Computed values

| Formula | Space group | Functional | Result |
|---|---|---|---|
| ordered IrAs<sub>0.5</sub>P<sub>1.5</sub> | P2<sub>1</sub> | r2SCAN+rVV10 | net moment 0.0 μB/atom |
| FeP<sub>3</sub>N<sub>6</sub> | P4<sub>2</sub>/nmc | r2SCAN+rVV10 | net moment 0.0 μB/atom |
| TeSO | P21 | r2SCAN+rVV10 | density 4.26 g/cm³; energy above competing phases 152 meV/atom; cohesive energy 3.26 eV/atom |
| Si2Sb2Te | P2/c | r2SCAN+rVV10 | volume 29 Å³/atom |
| Ag2Zn3SiAs4 | Pbca | r2SCAN+rVV10 | net moment 0.0 μB/atom |
| Ca<sub>5</sub>GeP<sub>2</sub> | Cmcm | r²SCAN | volume 26 Å³/atom |
| BaTeO<sub>2</sub>(SO<sub>4</sub>) | P2<sub>1</sub>/c | r2SCAN+rVV10 | net moment 0.0 μB/atom |
| MgZnBeS<sub>3</sub> | Pna2<sub>1</sub> | r2SCAN+rVV10 | net moment 0.0 μB/atom |
| Ba<sub>2</sub>ZrMoO<sub>6</sub> | Cm | r2SCAN+U | density 6.51 g/cm³; energy above competing phases 1 meV/atom |
| NiScO<sub>3</sub> | Cmcm | r2SCAN+U | energy of formation -2.3 eV/atom |
| Pd7Se4 | P21212 | r²SCAN | theoretical band gap 0.0 eV |
| TiNbVIn | P4/mmm | r²SCAN | largest atomic moment 2.22 μB; magnetisation 0.00 T; size of the spin polarisation at Fermi level 0.00 %; lead of parallel spins over the best other order -324 meV per magnetic atom |